Task: estimate the PBEsol on HSE06 geometries result for the V_Ge-H_i complex in quartz-type germanium dioxide (charge 0, spin 1/2, about C1 symmetry, nucleus: Ge with 4 O at 1.73 to 1.78 Å, 1.78 Å from the atom with the most spin).
Answer: quadrupole coupling eQVzz/h of ⁷³Ge -9.88 MHz and net spin on the atom (in its Voronoi cell) -0.007 electrons